reaction Ir(EtCp)(cod)* + O* → Ir(EtCp)* + cyclo[CH(O)CH2CH2CHCHCH2CH2CH]* on Ir(100), cod: 1,5-cyclooctadiene by rev-vdW-DF2 (remark: this method missed its lab check; the path may rise further; only an estimate, as no saddle converged) → activation barrier from the separately adsorbed reactants 0.74 eV